{"compound": "w-AlN", "system": "pair made of germanium incorporated on the aluminum sublattice and yttrium incorporated on the aluminum sublattice (Ge_Al–Y_Al), charge 0, spin 1/2, about C1 symmetry", "method": "PBEsol on HSE06 geometries", "remark": "this charge is never the stable one", "net unpaired spin on all aluminum atoms combined [electrons]": 0.17, "net unpaired spin on all germanium atoms combined [electrons]": 0.24, "net unpaired spin on all nitrogen atoms combined [electrons]": 0.48, "net unpaired spin on all yttrium atoms combined [electrons]": 0.10}
{"compound": "alpha-Al2O3", "system": "pair made of calcium incorporated on the aluminum sublattice and zinc incorporated on the aluminum sublattice (Ca_Al–Zn_Al), charge -1, spin 1/2, about C1 symmetry", "method": "HSE06 hybrid DFT", "net unpaired spin on all aluminum atoms combined [electrons]": -0.01, "net unpaired spin on all calcium atoms combined [electrons]": 0.01, "net unpaired spin on all oxygen atoms combined [electrons]": 0.99, "net unpaired spin on all zinc atoms combined [electrons]": 0.01}